Simulation summary

Ga_As substitutional defect near the Al2O3/In0.5Ga0.5As(110) interface, 9.1 Å deep in In0.5Ga0.5As, measured from interface 2 (lower (110) face of In0.5Ga0.5As against Al2O3), 2 Ga + 2 In neighbours | HSE06 hybrid DFT (remark: one site in one model; this method missed its lab check) | thermodynamic charge transition level ε(0/-1) referenced to the In0.5Ga0.5As valence band maximum 0.44 eV | E_C − E_t (0/-1, In0.5Ga0.5As) 0.08 eV | (0/-1) charge transition level above the VBM of amorphous Al2O3 3.81 eV | E_c − E(0/-1), amorphous Al2O3 1.63 eV | thermodynamic charge transition level ε(-1/-2) referenced to the In0.5Ga0.5As valence band maximum 0.52 eV | E_C − E_t (-1/-2, In0.5Ga0.5As) 0.00 eV